DFT results

According to DFT-LDA, orthorhombic V2MoW (Pmmm) (remark: doubtful: it includes the strain energy of another functional's geometry) has an energy of mixing from VMo and VW in the Cmmm structure of -0.158 meV/atom.